{"formula": "ordered BaSn₀.₂₅Si₀.₇₅Ge", "sg": "P1", "xc": "DFT-PBEsol", "electronic DOS in a window of about ±0.4 eV centered on the Fermi energy [states/eV per atom]": 0.260, "excess enthalpy over a mechanical mixture of P2/c BaSiGe and P2/c BaSnGe [meV/atom]": 10.67}
{"formula": "La-Pd compound La₃Pd₄", "sg": "R-3", "case": "Oᵢ[0] defect, calculated in a cell of 28 atoms", "xc": "vdW-DF2", "electronic DOS in a window of about ±0.4 eV centered on the Fermi energy [states/eV per atom]": 0.549}
{"formula": "La2IrSn8", "sg": "Cmmm", "case": "Bi substituting for Sn (site 2 of 3), 1 in 24", "xc": "DFT-r2SCAN", "electronic DOS in a window of about ±0.4 eV centered on the Fermi energy [states/eV per atom]": 0.425}
{"formula": "barium copper gold oxide (Ba₂CuAuO₄)", "sg": "P4/mmm", "xc": "DFT (LDA)", "electronic DOS in a window of about ±0.4 eV centered on the Fermi energy [states/eV per atom]": 0.762}
{"formula": "scandium tin nitride (Sc₃SnN₂)", "sg": "P6₃/mmc", "xc": "r2SCAN+SOC", "electronic DOS in a window of about ±0.4 eV centered on the Fermi energy [states/eV per atom]": 0.247}
{"formula": "Nb-Al-Co compound Nb₂₄Al₂₇Co", "sg": "R-3m", "xc": "DFT-HSE06", "electronic DOS in a window of about ±0.4 eV centered on the Fermi energy [states/eV per atom]": 0.445}
{"formula": "Cu2GeS3", "sg": "Imm2", "case": "B substituting for Ge, 1 in 5", "xc": "HSEsol", "electronic DOS in a window of about ±0.4 eV centered on the Fermi energy [states/eV per atom]": 0.143}
{"formula": "titanium niobium tantalum carbide (TiNb₂TaC₄)", "sg": "P4/mmm", "case": "W_{Ti} defect, 25% W-doped", "xc": "DFT-r2SCAN", "electronic DOS in a window of about ±0.4 eV centered on the Fermi energy [states/eV per atom]": 0.336}